DFT results

an intermediate of the gas-phase ligand exchange Ru(Me-amd)2(CO)2 + BCl3 → Ru(Me-amd)Cl(CO)2 + BCl2N(C(CH3)(NCH3))(CH3), singlet, with both the old and the new bonds; Me-amd: N,N'-dimethylacetamidinate by ωB97X-D3(BJ) → r(B–N) for the bond made in the reaction 1.51 angstrom, Mayer bond order of the new B–N bond made by the reaction 1.00
third intermediate in the aqueous cleavage of the B-N bond of B(NH2)2-NHB(NH2)2 (a cluster model of boron nitride) by HF with H3O⁺, 3 further explicit waters, etchant at 1 mol/L, its parts already together, associative path; at this point: adduct by B3LYP-D4/C-PCM → interatomic distance r(B-N) for the bond to the departing group 1.572 angstrom, boron–fluorine distance in the new bond 1.402 angstrom, ∠(new bond, bond to LG) 109 deg